First-principles data

compound	space group	case	method	remark	result
AuGaCl4	C2/m, monoclinic	-	PBE+D3(BJ)	-	enthalpy of formation -0.7 eV per atom
Sn2ZrTiO4S2	I4mm, tetragonal	-	HSE06	-	theoretical band gap 1.2 eV
Zr3Ti5Si8	Pmm2, orthorhombic	under 2 GPa	GGA-PBE	-	maximum first-shell Si–neighbour separation r_max 3.231 Å; ΔV/V0 -1.683 %
Al4SbAs3	P-43m	-	BLYP	-	average electron effective mass 0.09 m_0
ZnSn3O4	P4mm, tetragonal	-	HSE06	-	theoretical band gap 1.0 eV
Sc2GaAlN4	P3m1, trigonal	-	GGA-PBEsol	-	mass density 4.020 g/cc; mean nearest-neighbour (NN) spacing 1.973 Å; a-axis length 3.317 Å; lattice parameter c 21.04 Å; average of the 4 shortest interatomic distances from the Sc site 2.053 Å
MgZn3O4	Pmm2, orthorhombic	-	GGA-PBE	-	enthalpy of formation -1.7 eV per atom
YAl4BN6	P3m1, trigonal	-	PET-OMat-S (machine-learned potential)	-	volume per atom 11 A^3/atom
PbCdBr4	-	sheet, isotropic in-plane strain of +1%	HSE06	-	electron affinity χ 3.4 eV
Sn7ZnO8	Cm, monoclinic	+2% strain applied along the [100] axis	LDA	-	harmonic average of the effective mass of holes over crystal directions 2.256 m_0
LuSr2VO6	P4/mmm, tetragonal	-	GGA-PBE	-	enthalpy of formation -2.8 eV per atom
CaHgOS	P63mc, hexagonal	(0001) plane strained biaxially by +1.6%, remaining dimensions unchanged	HSE06@PBE	-	theoretical band gap 1.7 eV
Sr2SbNbO6	P4/mmm	-	GGA-PBE	-	volume per atom 15 A^3/atom
Mg4SnSiO8	F-43m, cubic	-	LDA	doubtful: it includes the strain energy of another functional's geometry	enthalpy of formation -2.8 eV per atom
Sb2SeTe2	-	sheet, +1% uniaxial strain along the shortest lattice vector	GGA-PBEsol	doubtful	IP 5.5 eV
BiRuFe2O6	R3, rhombohedral	-	LDA	doubtful	net magnetic moment μ 0.1 μ_B/atom